{"compound": "tin niobate(001) slab", "space_group": "#15", "system": "film thickness 8.3 Å", "method": "r2SCAN+D3(BJ)", "remark": "doubtful: it includes the strain energy of another functional's geometry", "γ_surf [J m⁻²]": 0.97}
{"compound": "K2NaRhF6", "space_group": "Fm-3m", "system": "(110) surface, 5.9 Å film", "method": "PBEsol", "γ_surf [J m⁻²]": 0.43}
{"compound": "BaGaPt(001) slab", "space_group": "#198", "system": "film thickness 3.4 Å", "method": "AM05", "remark": "doubtful: it includes the strain energy of another functional's geometry", "γ_surf [J m⁻²]": 0.94}
{"compound": "HfMo₄Ta₅(110) slab", "space_group": "#123", "system": "film thickness 4.5 Å", "method": "PBEsol", "γ_surf [J m⁻²]": 2.71}
{"compound": "AsCu₂GaSe₄(100) slab", "space_group": "#121", "system": "film thickness 8.5 Å", "method": "r2SCAN", "γ_surf [J m⁻²]": 0.52}
{"compound": "Cd₂Pb₄Se₅Te(101̄0) slab", "space_group": "#164", "system": "film thickness 7.4 Å", "method": "HSE06", "γ_surf [J m⁻²]": 0.34}
{"compound": "Al₆Cu₅Rh(010) slab", "space_group": "#65", "system": "film thickness 12.6 Å", "method": "r2SCAN", "γ_surf [J m⁻²]": 1.22}
{"compound": "Ag6Al", "space_group": "I4/mmm", "system": "(101) surface, 8.7 Å film", "method": "EAM (force field)", "γ_surf [J m⁻²]": 1.09}
{"compound": "Al₃Au₂Hf₃Ir(101̄0) slab", "space_group": "#189", "system": "film thickness 11.6 Å", "method": "PBEsol", "γ_surf [J m⁻²]": 2.06}
{"compound": "BiInMgSn(110) slab", "space_group": "#99", "system": "film thickness 12.2 Å", "method": "LDA", "remark": "doubtful: it includes the strain energy of another functional's geometry", "γ_surf [J m⁻²]": 0.51}
{"compound": "AsCaMg₂Sb(112̄0) slab", "space_group": "#156", "system": "film thickness 13.5 Å", "method": "LDA", "remark": "doubtful: it includes the strain energy of another functional's geometry", "γ_surf [J m⁻²]": 0.80}
{"compound": "BaSrMgAs2", "space_group": "Cmc21", "system": "(100) surface, 4.5 Å film", "method": "HSE06", "γ_surf [J m⁻²]": 0.66}